Simulation summary

CoNi₃Si₄ (space group #11), dilute limit of As doping by DFT (r2SCAN) (remark: it replaces Si) -> solution enthalpy at the solid solubility limit 0.46 eV, change in volume on solute incorporation 3.5 Å³ per solute atom
ScOsGe(101̄0) surface (space group #189), Sc termination above Ge by DFT (r2SCAN) -> tensile surface stress τ averaged over in-plane directions 3.4 N/m
Er6CoBr10 (space group P-1), (001) surface, ending in Br over Br and Br by r2SCAN+rVV10 -> surface energy 0.21 J m⁻²
AgMg₂AlTe₄ (space group #121) by r2SCAN+rVV10 -> E_form -0.71 eV/atom
SnRuTe(010) surface (space group #14), Sn termination above Te by DFT (r2SCAN) -> perpendicular relaxation of the outermost tin atoms away from the slab's central plane 0.11 Å
In₂Cr₃F₈(121) surface (space group #2), 4 F termination above InCr by r2SCAN+U+rVV10 -> calculated surface electronic gap 1.56 eV
Mg₅Rh(100) surface (space group #12), Mg termination above Mg and MgRh by DFT (r2SCAN) -> perpendicular relaxation of the outermost magnesium atoms away from the slab's central plane -0.16 Å
Mg3PdO2(BO3)2 (space group C2/m), (100) surface, ending in O over Mg, O and B, from the bulk band edges by DFT (r2SCAN) -> ionization energy 6.82 eV
Y3PTe2 (space group C2/m), (001) surface, ending in half a plane of Te over 3 Y by r2SCAN+rVV10 -> surface energy 1.14 J m⁻²
Cu2BeSiS4 (space group I-42m), P on Si's site by r2SCAN with HSE06 band edges -> unpaired-electron count n_unp at a net charge of +1 0.00, unpaired-electron count n_unp at a net charge of 0 1, unpaired-electron count n_unp at a net charge of -1 0.00, unpaired-electron count n_unp at a net charge of -2 1
Al4SbAs3 (space group P-43m), Mn on Al's site by r2SCAN+rVV10 with HSE06 band edges -> unpaired-electron count n_unp at a net charge of 0 4, unpaired-electron count n_unp at a net charge of -1 5
RbIn₅S₈ (space group #12), nitrogen dopant on a sulfur site (N_S), Wyckoff site 4i, x = 0.08, y = 0, z = 0.63 by hybrid DFT (HSE06) -> E(2+/3+) - E_VBM 0.62 eV, E_CBM - E(2+/3+) 1.71 eV, E(+/2+) - E_VBM 0.74 eV, E_CBM - E(+/2+) 1.59 eV, E(-/+) - E_VBM 1.38 eV, E_CBM - E(-/+) 0.95 eV
SrHg₂O₂Cl₂ (space group #14), vacant mercury site (Va_Hg), on the 4e position, fractional coordinates 0.4, 0.67, 0.37 by r2SCAN with HSE06 band edges -> E(+/2+) - E_VBM 0.83 eV, E_CBM - E(+/2+) 2.25 eV, E(2-/-) - E_VBM 1.90 eV, E_CBM - E(2-/-) 1.18 eV
tetragonal monostrontium ruthenate (space group #140), migration of the oxygen vacancy, path: the easiest by r2SCAN on a learned potential's paths -> migration barrier 1.78 eV
baddeleyite (zirconium(IV) oxide), carbon-scandium pair (C_O–Sc_Zr) by DFT (r2SCAN) -> lowest energy found at a separation of 4.63 Å relative to the nearest-neighbor pair (charge state -3) -0.36 eV, lowest energy found at a separation of 4.94 Å relative to the nearest-neighbor pair (charge state -3) -0.39 eV
nickel(II) perrhenate(110) surface (space group #12), half a plane of O termination above half a plane of O and Re, from the bulk band edges by hybrid DFT (HSE06) -> ionization energy 9.68 eV